tetragonal MnGa(101) on grossite calcium dialuminate (100) was studied in r²SCAN+rVV10 with HSE06 band edges (remark: this method failed a lab check: a barrier's change between two metals on one substrate), where its electron barrier equals 1.87 eV and its hole barrier equals 4.01 eV.